First-principles data

| crystal | symmetry | system | theory | calculated Eg [eV] |
|---|---|---|---|---|
| SrPdTe | F-43m | on the lattice of CaPdTe | MS1 | 0.61 |